RbMgScCl$_{6}$ in P-31c by r²SCAN+rVV10 -> maximum phonon frequency 391 cm^-1, highest Γ-point LO phonon wavenumber 391 cm^-1, average phonon frequency 168 cm^-1, Θ$_{D}$ from the first moment of the phonon DOS 323 K, largest gap in the phonon spectrum 20 cm^-1, zero-point vibrational energy (ZPVE) 31.3 meV atom⁻¹